| Crystal | Symmetry | Theory | Computed energy gap [eV] |
|---|---|---|---|
| ZnBe2Pt2S5 | Imm2 | HSEsol | 2.2 |